DFT results

formula & space group & system & functional & remark & result \\
\hline
In4Cd3 & R-3m & at 4.5 GPa & r2SCAN & doubtful & density of states N(E) averaged over approximately EF ± 0.2 eV 0.384 states/eV per atom \\
ordered Mo0.5W0.5FeAs2 & Pm, no. 6 & - & HISS & - & density of states N(E) averaged over approximately EF ± 0.2 eV 0.370 states/eV per atom; spin polarization near EF -5.67 %; maximum spin magnetic moment on a single atom 3.162 μ_B \\